Calculated properties

At the r²SCAN level, a neutral vacancy on the Nb sublattice (site 1 of 2) in Nb3WMo4 in No. 123 (32-atom supercell, referenced to the pure elements) shows an energy of formation of 4.91 eV.

At the SCAN+rVV10 level, a neutral vacancy on the Mo sublattice (next to 8 Nb) in Nb4Mo5 in No. 164 (36-atom supercell, Nb-rich conditions) (remark: doubtful: it includes the strain energy of another functional's geometry) shows an energy of formation of 2.98 eV.

At the r²SCAN level, a neutral Sb-on-Ca antisite in Ca2Pd3Sb2 in No. 12 (28-atom supercell, referenced to the pure elements) shows an energy of formation of 1.90 eV.

According to PET-OMAD-S (machine-learned potential), a neutral vacancy on the Cu sublattice (site 1 of 4) in MgY3Cu8 in No. 8 (36-atom supercell, referenced to the pure elements) has an energy of formation of 1.17 eV.

At the SevenNet-0+D3(BJ) (machine-learned potential) level, a neutral Sc-on-Sr antisite in SrScCuSeTe2 in Cmcm (36-atom cell, from the pure elements) shows an energy of formation of 1.47 eV.

At the r²SCAN+rVV10 level, a neutral Zr interstitial in Hf2Zr2S3Se5 in No. 1 (48-atom supercell, referenced to the pure elements) shows an energy of formation of -1.79 eV.

At the PBEsol level, a neutral N vacancy (site 2 of 3) in Ta4WC2N3 in Cm (30-atom cell, from the pure elements) shows an energy of formation of 4.01 eV.

At the PBEsol level, a neutral S-on-Se antisite (site 2 of 4) in Ge2SSe in Cm (48-atom cell, from the pure elements) shows an energy of formation of -0.08 eV.

According to r²SCAN, a neutral vacancy on the Ba sublattice in Ba2Au3Sn4As in No. 115 (30-atom supercell, referenced to the pure elements) (remark: doubtful) has an energy of formation of 3.71 eV.

At the r²SCAN level, a neutral Ca interstitial in ordered Ba0.5Ca0.5N2 in No. 5 (24-atom supercell, referenced to the pure elements) shows an energy of formation of 2.44 eV.

According to r²SCAN, a neutral Ga-on-Pt antisite (next to 4 Hf and 8 Pt) in HfPt6Ga in P4/mmm (32-atom cell, from the pure elements) has an energy of formation of 0.20 eV.

According to LDA, a neutral interstitial H atom in ordered InSe0.75S0.25 in No. 156 (32-atom supercell, referenced to the pure elements) (remark: doubtful: it includes the strain energy of another functional's geometry) has an energy of formation of 1.11 eV.

According to SevenNet-l3i5 (machine-learned potential), a neutral vacancy on the F sublattice in GdSF in No. 129 (24-atom supercell, referenced to the pure elements) has an energy of formation of 5.34 eV.

At the MS0 level, a neutral Mg-on-Rh antisite in Mg6RhPt in C2/m (32-atom cell, from the pure elements) (remark: doubtful: it includes the strain energy of another functional's geometry) shows an energy of formation of 1.37 eV.

According to HSE06, a neutral Ge interstitial in SnGe4O9 in No. 5 (28-atom supercell, referenced to the pure elements) (remark: doubtful: it includes the strain energy of another functional's geometry) has an energy of formation of 1.76 eV.

According to WC, a neutral vacancy on the Al sublattice (site 2 of 2) in ordered Ga0.25Al0.75As in No. 121 (32-atom supercell, referenced to the pure elements) (remark: doubtful: it includes the strain energy of another functional's geometry) has an energy of formation of 3.81 eV.